Calculated properties

Q: What does r²SCAN+SOC give for Rh5Lu2B4 [#69]?
A: The DOS near EF (about ±0.4 eV) is 0.296 states/eV per atom.

Q: What does r2SCAN give for AlGa2Co3 [#139] (I4/mmm configuration, 56% heteroatomic pairs)?
A: The DOS near EF (about ±0.4 eV) is 0.549 states/eV per atom and the E − E(P4/mmm ordering) is 0.706 meV atom⁻¹.

Q: What does PBEsol give for In4Cu4La3 [#217]?
A: The DOS near EF (about ±0.4 eV) is 0.519 states/eV per atom.

Q: What does PBEsol give for Ag2Pt9Cr [#123] (↑↓↑↓ spin stacking of (110) planes)?
A: The DOS near EF (about ±0.4 eV) is 1.007 states/eV per atom and the maximum spin magnetic moment on a single atom is 2.510 μB.

Task: estimate the PBEsol result for TiW2AlC2 [P63/mmc] (+1.5% biaxial strain in the (0001) plane).
Answer: DOS near EF (about ±0.4 eV) 0.423 states/eV per atom, ΔE vs. the undeformed cell 8.019 meV atom⁻¹ and half-trace of the in-plane stress tensor (compression negative) 6.933 GPa

Task: estimate the r2SCAN result for Cu6Co3TiZr2 [#69].
Answer: DOS near EF (about ±0.4 eV) 0.377 states/eV per atom

Task: estimate the LDA result for AlB2As3 [P63mc] (on the lattice of AlB2P3).
Answer: DOS near EF (about ±0.4 eV) 0.138 states/eV per atom

Task: estimate the r2SCAN result for Fe6In2SnSb [P-6m2] (spins ferromagnetic).
Answer: DOS near EF (about ±0.4 eV) 0.653 states/eV per atom, spin polarisation near the Fermi level -59.81 % and maximum spin magnetic moment on a single atom 2.919 μB

Task: estimate the HSE06 result for InAl3Ru2Ag [#38] ((001) in-plane biaxial strain of +2.4%).
Answer: DOS near EF (about ±0.4 eV) 0.219 states/eV per atom

Q: What does r2SCAN give for Ta2Pd2GeSi [Pmc21]?
A: The DOS near EF (about ±0.4 eV) is 0.492 states/eV per atom.

Task: estimate the rev-vdW-DF2 result for Pt2V2Se5Te3 [#156] (↑↓↑↓ spin stacking of (0001) planes).
Answer: DOS near EF (about ±0.4 eV) 0.550 states/eV per atom, maximum spin magnetic moment on a single atom 1.481 μB and energy relative to the ferromagnetically initialized configuration 0.21 meV per V atom

Task: estimate the LDA result for FeScGe [#139] (non-spin-polarized).
Answer: DOS near EF (about ±0.4 eV) 0.634 states/eV per atom